First-principles data

We ran r2SCAN+rVV10 on CuScTe2 (P-421m) and found that its EFG Vzz (Cu) is 1.27 ×10²¹ V/m², its (Vxx − Vyy)/Vzz at the Cu site is 0.00, its Cu quadrupolar coupling constant CQ (absolute value) is 6.77 MHz, its highest Cu NQR frequency is 3.38 MHz, its EFG Vzz (Sc) is -1.96 ×10²¹ V/m² and its (Vxx − Vyy)/Vzz at the Sc site is 0.37.

When orthorhombic La₃NiRh₂In₂Sn (Amm2) is calculated with r2SCAN, the EFG Vzz (Ni) is -0.91 ×10²¹ V/m², the (Vxx − Vyy)/Vzz at the Ni site is 0.83, the Ni quadrupolar coupling constant CQ (absolute value) is 3.56 MHz, the highest Ni NQR frequency is 1.97 MHz, the EFG Vzz (Rh) is 13.0 ×10²¹ V/m² and the (Vxx − Vyy)/Vzz at the Rh site is 0.34.